Crystal, Space group, System, Theory, Result, observed
TlAlTeO6, P321, -, r²SCAN, bulk modulus 171 GPa, -
TaRe24Al4, No. 217, nonmagnetic calculation, r²SCAN, mass per unit volume 18.06 g/cc; E_coh 7.15 eV/atom; DOS at the Fermi level 0.514 per eV per atom, -
NaNd2FeO6, No. 4, -, r2SCAN+U, E_f(V_O) at the surface 0.67 eV, -
ScPtAu8, No. 83, -, r²SCAN, formation enthalpy -0.3 eV/atom, -
Bi2Se3, No. 186, -, HSE, calculated band gap Eg 0.7 eV, "Bi2Se3 (tetradymite, R-3m): band gap 0.27 eV (298 K)"
Ti2CrC3, P63/mmc, (21-30) surface, r²SCAN, surface energy γ 2.8 J/m^2, -
Pt3Al, P4/mbm, (102) surface, r²SCAN, surface energy γ 2.1 J/m^2, -
Ag31Cu(SO4)8Te8, No. 1, -, r2SCANh, total magnetic moment per atom 0.0 μB per atom, -